- initially bare Mo(100), after adsorbing 10.1 F per nm², 0.79 nm² cell: r2SCAN+rVV10 (remark: from a provisional projection; r2SCAN+rVV10's magnetism here may be an artefact) pre-modification mean ICOHP of the Mo-Mo back bonds that survive, at surface Mo that becomes bonded to 2 added F -2.18 eV, average back-bond ICOHP to Mo after surface modification (unbroken bonds, surface Mo with 2 added F) -1.75 eV